Calculations on ordered Ba₀.₅Sr₀.₅Cl₂ (P4/mmm) with r2SCANh yield a calculated direct band gap of 6.421 eV.
With DFT-HSE06, we obtain for As₂CaO₈Ti (C2/m) (in the CaTiP₂O₈ lattice) a calculated direct band gap of 3.997 eV.